First-principles data

| Compound | Symmetry | Method | Remark | Result |
|---|---|---|---|---|
| ordered Ba0.5Sr0.5Hf0.5Ti0.5O3 | Pmm2, #25 | PBEsol | doubtful | hole eff. mass (directional harmonic avg.) 1.278 m_e |
| ordered Ge0.25Si0.75O2 | C2, #5 | HSE06@PBE | - | calculated minimum vertical band gap 6.932 eV |